Cd1 Hg1 S2 (Pmn2_1, No. 31), (100) surface plane, 8.5 Å film / HSE06@PBE / theoretical band gap 2.20 eV
Cu2 La1 (P6/mmm, No. 191), (11-20) surface plane, 6.4 Å film / DFT-PBE / theoretical band gap 0.00 eV